First-principles data

orthorhombic CaInPt (Pnma); r2SCAN; G-modulus 29 GPa; Young's modulus of elasticity 78 GPa
cubic perovskite BaMoO3 (Pm-3m); r2SCAN; G-modulus 96 GPa; Young's modulus of elasticity 245 GPa [measured: shear modulus = 94 GPa (cubic perovskite)]
rhombohedral COY2 (R-3m); r2SCAN; G-modulus 99 GPa; Young's modulus of elasticity 241 GPa
hexagonal Bi2Lu6Rh (P-62m); r2SCAN; G-modulus 33 GPa; Young's modulus of elasticity 86 GPa
triclinic Mo2Se4Tc (P-1); r2SCAN+rVV10; G-modulus 24 GPa; Young's modulus of elasticity 62 GPa
triclinic Co4Fe7Ga (P-1); r2SCAN; G-modulus 97 GPa; Young's modulus of elasticity 247 GPa
rhombohedral Nb7O21Sr6 (R-3); r2SCAN; G-modulus 100 GPa; Young's modulus of elasticity 256 GPa
monoclinic Ni4O12Sb2Zn3 (C2/c); r2SCAN+U; G-modulus 67 GPa; Young's modulus of elasticity 177 GPa
hexagonal Sb3Y5 (P63/mcm); r2SCAN; G-modulus 41 GPa; Young's modulus of elasticity 104 GPa
triclinic K2Zn(NH2)4 (potassium amidozincate) (P-1); r2SCAN+rVV10; G-modulus 7 GPa; Young's modulus of elasticity 18 GPa
V5Mn4Ru (P4/mmm), no spin; r2SCAN; G-modulus 131 GPa; Young's modulus of elasticity 337 GPa
hexagonal Cd3Tb (P63/mmc); r2SCAN; G-modulus 21 GPa; Young's modulus of elasticity 57 GPa
C15b HfNi5; r2SCAN; G-modulus 101 GPa; Young's modulus of elasticity 260 GPa
Nd2Fe15Co2 (R-3m); r2SCAN; G-modulus 58 GPa; Young's modulus of elasticity 152 GPa
ZrW4O12 (P21/c); r2SCAN+rVV10; G-modulus 81 GPa; Young's modulus of elasticity 208 GPa
hexagonal IrTc (P-6m2); r2SCAN; G-modulus 210 GPa; Young's modulus of elasticity 528 GPa
tetragonal In5Zn (I4/mcm); r2SCAN; G-modulus 4 GPa; Young's modulus of elasticity 13 GPa
rhombohedral ErNaTe2 (R-3m); r2SCAN+rVV10; G-modulus 23 GPa; Young's modulus of elasticity 57 GPa
Ho2IrCu (P21/m); r2SCAN; G-modulus 29 GPa; Young's modulus of elasticity 79 GPa
trigonal Ir2O9Sr4 (P-3m1); r2SCAN; G-modulus 54 GPa; Young's modulus of elasticity 139 GPa
cubic HgCr2O4 (mercury chromite) (Fd-3m); r2SCAN; G-modulus 51 GPa; Young's modulus of elasticity 140 GPa
cubic Au7Ir (Fm-3m); r2SCAN; G-modulus 19 GPa; Young's modulus of elasticity 55 GPa
orthorhombic GeNi4O8Sn (Immm); r2SCAN+U; G-modulus 83 GPa; Young's modulus of elasticity 209 GPa
monoclinic CrFO4Y (C2/m); r2SCAN; G-modulus 28 GPa; Young's modulus of elasticity 75 GPa